DFT results

- gas-phase reaction TaCl4Br → TaCl4 + Br: a collision-limit estimate on ωB97M-V//PBE0-D3(BJ) (remark: not checked against measurements) log10 of an upper bound on the high-pressure rate constant in s⁻¹ at 200 °C -12.0, log10 of an upper bound on the high-pressure rate constant in s⁻¹ at 300 °C -7.0, log10 of an upper bound on the high-pressure rate constant in s⁻¹ at 400 °C -3.5
- free pair of neutral iodine and bismuth atoms, pair energy minus the sum of the isolated-atom energies, lowest state found: scalar-relativistic LDA (remark: not checked against measurements; lacks spin-orbit coupling, which matters here) pair potential V(r) at r = 1.2 Å 164.5 eV, pair potential V(r) at r = 1.3 Å 110.1 eV, pair potential V(r) at r = 1.4 Å 74.40 eV, pair potential V(r) at r = 1.5 Å 50.41 eV, pair potential V(r) at r = 1.6 Å 33.91 eV, pair potential V(r) at r = 1.8 Å 14.28 eV
- isolated Cu adatom on Mo(110) whose top layer contains Mg at a fraction of 1/4: DFT (PBEsol) (remark: not checked against measurements; the added element's arrangement is assumed) lowest hopping diffusion barrier 0.745 eV
- silicon-doped tetragonal-phase Hf0.5Zr0.5O2 (P42/nmc), doping level 6.25% of cation sites, εxx = εyy = +1% referred to the polar phase's (111) plane, this phase's own lowest-energy orientation, one SQS realization, Hf15Zr15Si2O64: r2SCAN+rVV10 (remark: the tetragonal cell is distorted, and is tetragonal only on average) effective number of nearest neighbors of Si 4.0, average length of bonds to Si 1.668 angstrom, effective number of nearest neighbors of Hf 6.2, average length of bonds to Hf 2.109 angstrom, effective number of nearest neighbors of Zr 6.6, average length of bonds to Zr 2.145 angstrom